r2SCAN predicts that BaIrSnGe2 in I4mm has an occupation n_5p per Ba atom of 5.9, an occupied Ba 5p band center relative to the Fermi level of -13.31 eV, an occupation n_5d per Ir atom of 8.2, an occupied Ir 5d band center relative to the Fermi level of -2.66 eV, an occupation n_5s per Sn atom of 1.5 and an occupied Sn 5s band center relative to the Fermi level of -7.26 eV.